Computed values

Si(001)-(2×1):H surface (termination intact outside the sites involved), gain peak (mostly the antisymmetric deformation of CH3 bonded to Ge) in the infrared difference spectrum (after less before, reacting groups only, field normal to the surface, 20 cm-1 line width) of the step SiH3CH3(g) → SiH3* + CH3* (at neighbouring atoms of two dimers in one row (bare Ge and bare Ge)), A_cell = 2.4 nm²
functional: r²SCAN+rVV10
remark: the product may have lower forms
harmonic wavenumber: 1443 cm-1

amorphous SiO2 with a surface OH density of 4.1 nm⁻², band of the O-H stretch of hydrogen-bonded OH bonded to Si (the lower in wavenumber of 2 such; one mode per cell) at the reacting site after the step O-SiHCl2* + H2O → O-SiHCl(OH)* + HCl (earlier: SiHCl3 binds at O-H and loses Cl as HCl), A_cell = 1.5 nm²
functional: PBEsol
remark: such values missed their lab check in r2SCAN+rVV10; one small patch, and a learned potential made the glass; the product may have lower forms
harmonic wavenumber: 2822 cm-1